First-principles data

ZrZn$_{2}$O$_{4}$ in #12 | PBEsol | lowest zone-center optical phonon frequency (negative if imaginary): 75.28 cm^-1 | one-third of the trace of the high-frequency dielectric tensor: 4.354 | isotropically averaged refractive index n(λ → ∞): 2.087